Simulation summary

Formula	Functional	Remark	Result
a-Al2O3 covered by LuW	r²SCAN	a learned potential made the glass	work function of the parted electrode 2.981 eV; unrelaxed work of separation 3.311 J/m²
a-HfSiO4 covered by crystalline Ta3Pt, with 4.5 O/nm² at the interface	r²SCAN	a learned potential made the glass	work function of the parted electrode 4.807 eV; unrelaxed work of separation 2.247 J/m²
Zr2Ni in contact with β-Ga2O3(001)	r²SCAN	-	interface energy -3.31 J/m²
amorphous Dy2Si2O7 on 3C-SiC	r2SCAN with hybrid band edges	a learned potential made the glass; this method failed its lab check; 4f levels left out	electron barrier 3.267 eV; hole barrier 1.771 eV
4H SiC(11-20) on P63mc ZnO(10-10)	r2SCAN+rVV10 with HSE06 band edges	-	valence offset (film less substrate) 1.82 eV; conduction offset (film less substrate) 2.44 eV
hexagonal AuSn(10-11)/cubic BeTe(110) Schottky contact	r2SCAN+rVV10 with HSE06 band edges	this method failed a lab check: a barrier's change between two metals on one substrate	electron barrier 1.65 eV; hole barrier 0.73 eV
cubic TmN(100) on top of cubic GaSb(110)	r2SCAN+rVV10 with HSE06 band edges	4f levels left out	valence offset (film less substrate) -1.21 eV; conduction offset (film less substrate) -0.88 eV
cubic GaAs(110) on top of rhombohedral AgInO2(01-12)	r2SCAN+rVV10 with HSE06 band edges	-	valence offset (film less substrate) 1.60 eV; conduction offset (film less substrate) 1.29 eV